Calculated properties

Crystal; Space group; Functional; Resistivity at 300 K [μΩ cm]
LiYPb; P-6m2; r2SCAN meta-GGA; 67
K2AcNb3O9; P4/mmm; DFT (PBEsol); 29
La2C2I; C2/c; r2SCAN meta-GGA; 81
Th2Hg; I4/mcm; r2SCAN meta-GGA; 44